Simulation summary

Compound	Symmetry	Theory	Average ε$_∞$	Polarization-averaged long-wavelength refractive index
Zn$_3$Mg$_2$Se$_4$Te	#44	AK13	4.953	2.225